{"compound": "initially bare β-Si3N4(10-10), after adsorbing 6.8 HF per nm²", "system": "reaction HF(g) → HF(surface, split or whole), 1.32 nm² cell", "method": "rev-vdW-DF2//r2SCAN+rVV10", "remark": "not checked against measurements; a rebuilt layer, which a real surface needn't reach", "mean energy change of the reaction on going from zero to this coverage [eV]": -3.19, "mean reaction energy between 4.5 nm⁻² and this coverage [eV]": -0.85}
{"compound": "rutile (TiO2)", "system": "Al replacing Ti, charge state +1, S = 1, approximately Cs symmetry", "method": "PBEsol on HSE06 geometries", "integrated spin density summed over all Al sites [electrons]": -0.01, "integrated spin density summed over all O sites [electrons]": 2.15, "integrated spin density summed over all Ti sites [electrons]": -0.14}